Computed values

| compound | symmetry | functional | density [g/cm³] | energy above competing phases [meV/atom] | cohesive energy [eV/atom] | states at Fermi level [per eV per atom] |
|---|---|---|---|---|---|---|
| Os₃NaO₉ | P4/mmm, #123 | r2SCAN meta-GGA | 7.65 | 26 | 5.11 | 0.24 |